AlP (110)/GaAs (110) was studied in r2SCAN+rVV10 (remark: this method missed its lab check), where its conduction band step from GaAs to AlP equals -0.19 eV. Within r2SCAN+rVV10 with dielectric-dependent hybrid r2SCAN band edges, InP (100)/GaAs (100), lattice match 2 (remark: this method missed its lab check) is found to have a conduction band step from GaAs to InP of -0.23 eV. Measurements on the interface of InP with GaAs find a conduction band offset of 0.43 eV (in size). Within r2SCAN+rVV10, CuAlTe2 (110)/cubic CdSe (110) (remark: this method missed its lab check) is found to have a conduction band step from CdSe to CuAlTe2 of 1.78 eV. cubic CdS (110)/CuGaTe2 (110) was studied in DFT-HSE06 (remark: this method missed its lab check), where its conduction band step from CuGaTe2 to CdS equals -0.81 eV.